Simulation summary

formula	space group	system	functional	remark	result
amorphous SiO2 bearing 4.1 OH groups per square nanometer	-	surface O atom (bonded to Si, and to Si of the adsorbate; 0.4 Å below the adsorbate-free surface's top heavy atom) beside the adsorbed product of the step O-H* + SiPh(OMe)3 → O-Si(OMe)3* + C6H6, coverage 0.69 per nm²	HSE06 ΔSCF on r²SCAN+rVV10 geometries	its lab check passed, but had no case like this; one small patch, and a learned potential made the glass; the surface is metastable, as it has a lower form; the product may have lower forms	O 1s core-electron binding energy (CEBE) from the adsorbate-free substrate's vacuum level on a scale anchored to one measured line 538.15 eV; ΔEB(O 1s) relative to the substrate line -0.02 eV
(2×2)-O/Ru(0001) (0.25 ML, hcp hollow)	-	C atom (in CH3; bonded to 3 H, and to Ru of the surface; one of 2 alike) of reacted InMe3 (split into CH3In (on Ru) and 2 × CH3 (on Ru)), coverage 0.99 per nm²	r²SCAN ΔSCF on r²SCAN+rVV10 geometries	not checked against measurements; other products may be lower	C 1s core-level shift relative to C bonded to 3 H and In in gas-phase InMe3, with the work function of the adsorbate-free surface added -1.58 eV; initial-state part of the C 1s shift (relative to C bonded to 3 H and In in gaseous InMe3, after adding the adsorbate-free surface's work function) 1.06 eV; final-state (screening) part of the C 1s shift (relative to C bonded to 3 H and In in gaseous InMe3, after adding the adsorbate-free surface's work function) -2.64 eV
titanium (Ti)	P63/mmc, #194	basal ⟨a⟩-type edge dislocation, Burgers vector 1/3⟨11-20⟩, line along ⟨1-100⟩, glide plane (0001), dipole array with cores 25 Å apart	GGA-PBEsol	not checked against measurements	lowest Voronoi volume change per atom with respect to the bulk, dislocation core -5.6 %; maximum Voronoi volumetric strain of an atom in the core, relative to bulk 11.1 %; width of the edge displacement-difference profile between 25% and 75% of full slip 7.3 Å
Re at the Σ5 (210)[001] symmetric tilt grain boundary in bcc Mo	-	substituting on the most compressed Mo site, one solute atom per 0.89 nm²	r²SCAN	this method missed its lab check	energy of the segregated solute minus that of the solute on a substitutional site in bulk Mo -0.27 eV
cobalt disilicide (CoSi2)	-	densely packed step exposing a triangular microfacet (step B) on the (111) facet, fluorite structure, unreconstructed, terrace ending in a whole Si-Co-Si layer, one layer high, from the vicinal (553) surface with terraces 14.1 Å wide, second lowest-energy edge termination in PBEsol at midway chemical potentials, whose least coordinated atom is Si with 4 neighbours, with 1 more Si atom per period than the crystal and its terraces would have	GGA-PBEsol	the same calculation in r2SCAN+rVV10 missed its lab check	step formation energy per period at chemical potentials midway between the elemental limits 1188 meV; formation energy per unit length of step edge (chemical potentials centered between the pure-element bounds) 316.3 meV/Å; step formation energy per period in the Co-rich limit (μ_Co of pure Co) 1626 meV; step formation energy per period in the Si-rich limit (μ_Si of pure Si) 751 meV
HfO2:Ti (Pca2₁, Ti on 6.25% of cation sites)	-	(111) film at +1% biaxial strain, one quasi-random Hf30Ti2O64 cell, uniform polarization reversal with oxygen crossing the cation planes, through Pbcm	LDA	the same calculation in r2SCAN+rVV10 missed its lab check; real films switch at far lower fields	intrinsic coercive field from the maximum slope of the switching path, forward 17.6 MV/cm; Ec (intrinsic, max. path slope, backward) 18.6 MV/cm
gas-phase reaction Ru(EtCp)2 + NH3 → Ru(EtCp)(NH2) + EtCpH	-	-	r²SCAN-D4//PBE0-D3(BJ)	not checked against measurements	ΔH(298 K) of reaction 282.9 kJ mol⁻¹
Co(CO)3* dissociation into Co(CO)2* and CO* on Co(0001)	-	-	r²SCAN+rVV10//rev-vdW-DF2	this method puts whole depositions too far uphill; a ligand is bound by another atom than usual	ΔrE for separately adsorbed species 0.16 eV
wz-ZnO	-	(0001) film at -2% biaxial strain	G0W0@r²SCAN on r²SCAN+rVV10 geometries	the same calculation in HSE06 missed its lab check; an electronic state is unsure	computed E_gap 3.07 eV
clean Cu(111) surface	-	reaction Hf(NMe2)4 → C8H23HfN4* + H* (by C-H scission; Hf(NMe2)4 = tetrakis(dimethylamido)hafnium) at a full inhibitor layer of pivalic acid (bound by tBuCOOH → C5H9O2* + ½ H2; 3.4 per nm²), 1.48 nm² cell, gas at 10 Pa	transition-state theory on rev-vdW-DF2//r²SCAN+rVV10	not checked against measurements; a product has no bond to the surface, and might desorb; assumes that the H is carried off; the inhibitors move aside, over an unknown barrier; with estimated vibrations	log10 of the net rate per site in s⁻¹ at 150 °C, ignoring competing reactions -22.0; log10 of the net rate per site in s⁻¹ at 250 °C, ignoring competing reactions -18.9; log10 of the net rate per site in s⁻¹ at 350 °C, ignoring competing reactions -16.7
Mo2(O2CCF3)4 as a crystalline solid	-	molecular crystal, space group P-1, 1 formula unit per primitive cell	rev-vdW-DF2	this method missed its lab check on differences between like compounds; melting and decomposition are ignored; this method overstates metal-organics' vapor pressures, on average over tenfold; a very soft mode may overstate the entropy and pressure; this functional's sublimation energies depend on the pseudopotentials	log10 VP (Pa, 25 °C) -1.6; log10 VP (Pa, 50 °C) 0.0; log10 VP (Pa, 100 °C) 2.6; log10 VP (Pa, 150 °C) 4.5; T_sub at a vapor pressure of 1 Torr 363 K
RuAl(110)/O/RuAl(110) sandwich (CsCl-type RuAl, 3.2 O atoms per nm²)	-	listed from the bottom up, close-packed rows parallel	RPBE	the same calculation in r2SCAN missed its lab check; an idealized interface	work of separation W_sep at the weakest plane 2.95 J/m^2
polar orthorhombic (Pca21) HfO2 with La on 12.5% of the cation sites and Ta on 12.5% of the cation sites	-	stress-free, one quasi-random Hf24La4Ta4O64 cell, uniform polarization reversal through the tetragonal structure	LDA	the same calculation in r2SCAN+rVV10 missed its lab check; the polar phase is strongly distorted; the tetragonal structure is no minimum here, so the path may pass by others; real films switch at far lower fields	intrinsic coercive field from the maximum slope of the switching path, forward 9.7 MV/cm; Ec (intrinsic, max. path slope, backward) 10.7 MV/cm
aluminium nitride (AlN)	-	La-vacancy pair (La_{Al}–V_{Al}), in the lowest form on its migration path	GGA-PBEsol	not checked against measurements	P_min (q = -3, EF at VBM), lowest principal value of the elastic dipole tensor Pij (P > 0 for expansion) -2.8 eV; P2 (principal elastic dipole components ordered P1 ≤ P2 ≤ P3, positive = expansive), q = -3, EF = E_VBM 36.8 eV; largest eigenvalue of the defect force-dipole tensor at charge -3, with the Fermi level at the valence band edge (positive when the defect expands the lattice) 40.0 eV
amorphous In-Zn mixed oxide with a molar In-to-Zn ratio of 1:3	-	O atom (of a hydroxyl; neighbours Zn at 1.94 Å (which has 4 O), Zn at 1.97 Å (4 O), Zn at 2.09 Å (4 O); H at 1.015 Å; 1.02 Å from the defect) at interstitial H (charge +1; as a hydroxyl; nearest metals Zn at 2.4 Å, Zn at 2.5 Å, Zn at 2.5 Å, Zn at 2.5 Å and In at 2.6 Å), 1 eV broadening, energy scale calibrated to ZnO's measured peak	r²SCAN with half a core hole	not checked against measurements; a learned potential made the glass	O K-edge σ_abs at peak 1 of 3 1.22 Mb; σ_peak (O K-edge, 2nd of 3 peaks) 1.09 Mb; O K-edge absorption cross section at the 3rd of 3 peaks 0.64 Mb
an isolated pair of neutral Ne and Au atoms	-	lowest electronic state found, positive if the Au end is positive	scalar-relativistic r²SCAN	-	dipole moment μ at an interatomic distance of 0.6 Å -0.66 D; dipole moment μ at an interatomic distance of 0.7 Å -1.81 D; dipole moment μ at an interatomic distance of 0.8 Å -2.68 D; dipole moment μ at an interatomic distance of 0.9 Å -2.37 D; dipole moment μ at an interatomic distance of 1 Å -1.81 D; dipole moment μ at an interatomic distance of 1.1 Å -1.50 D
clean Si(001)-2×1 whose outermost atomic layer is Ge	-	reaction Si (adatom) + Ge (top layer) → Si (top layer) + Ge (adatom) (an adatom's exchange into the top layer), 2.36 nm² cell	r²SCAN+rVV10	not checked against measurements	reaction energy ΔE -0.02 eV; ΔEr (product at best site found) -0.28 eV
the gas-phase dissociative ionization e⁻ + CF2BrCF2Br → CF2Br⁺ + CF2Br + 2 e⁻	-	parent molecule: 1,2-dibromotetrafluoroethane	ωB97M-V//ωB97X-D3(BJ)	-	0 K thermochemical limit for the reaction 12.05 eV
H–Si(110) (one Si–H bond per surface Si)	-	band of the Si-H stretch of SiH bonded to three Si (3 modes per cell) at the reacting site before the step Si-H* + SiMe3(NMe2) → Si-SiMe3* + HNMe2, 1.3 nm² cell	r²SCAN+rVV10	-	harmonic wavenumber of the lowest mode in the band 2141 cm⁻¹; harmonic frequency ω of the band's highest-frequency mode 2147 cm⁻¹
amorphous In-Ga-Zn oxide (In:Ga:Zn = 1:3:6)	-	O atom (bonded to 2 Ga and 1 Zn; 3.22 Å from the defect) at interstitial H (charge +1; as a hydroxyl; nearest metals Ga at 2.4 Å, In at 2.6 Å, In at 2.6 Å, Zn at 2.7 Å and Zn at 2.9 Å)	r²SCAN	not checked against measurements; a learned potential made the glass; without the cell's charged background, about 0.2 eV higher per unit of positive charge; with the core hole its sign may differ	initial-state O 1s core-level binding energy shift relative to the O average in the defect-free film -0.02 eV; initial-state ΔBE(O 1s) vs. the same atom without the defect 0.21 eV
*CHCHC → *CHC + *CH on CoSi(100) (Co/Si-terminated, Si precoverage 16.2 nm⁻²)	-	1.17 nm² cell	RPBE//rev-vdW-DF2	the surface itself rearranges; the layer rearranges into a lower form than its reference; the layer is metastable; only an estimate, as no saddle converged	activation energy from the adsorbed reactant 1.63 eV; Ea,rev (from separately adsorbed products) 2.20 eV; ΔΔE_TS (covered − clean, each vs. gas phase) -1.11 eV
m-hafnium dioxide	-	Pd on the Hf site (Pd_{Hf}), charge -2	r²SCAN	such values missed their lab check, which had only other elements; the frozen core may make Hf's shifts 10 to 20% too large	initial-state Hf 4f BE shift vs. pristine bulk (one atom, 4.0 Å from defect center) -0.72 eV; initial-state Hf 4f BE shift vs. pristine bulk (one atom, 4.1 Å from defect center) -0.56 eV; initial-state Hf 4f BE shift vs. pristine bulk (one atom, 4.5 Å from defect center) -0.51 eV
pristine TiN(100)	-	(benzene)(1,3-cyclohexadiene)ruthenium adsorbed, 1.16 nm² cell	transition-state theory on optB88-vdW//r²SCAN+rVV10	not checked against measurements; the adsorbed molecule has a nearly broken bond	activation energy for molecular desorption from the Arrhenius equation at 250 °C 1.10 eV; base-10 logarithm of the rate constant for desorption of the intact molecule in s⁻¹ at 150 °C 5.4; base-10 logarithm of the rate constant for desorption of the intact molecule in s⁻¹ at 250 °C 8.0; base-10 logarithm of the rate constant for desorption of the intact molecule in s⁻¹ at 350 °C 9.6; base-10 logarithm of the rate constant for desorption of the intact molecule in s⁻¹ at 450 °C 10.8
[Cu(C6H12NO4)(H2O)] in aqueous solution	-	roughly tetrahedral, singlet, ligand bound by 1 alcohol OH, 1 amine N and 1 carboxyl O, protonated at alcohol O and coordinated alcohol O; ligand, in any protonation state: bicinate	ωB97M-V/SMD//B3LYP-D4 with 12 explicit outer waters	-	intrinsic atomic orbital charge summed over the explicit outer waters -0.14 e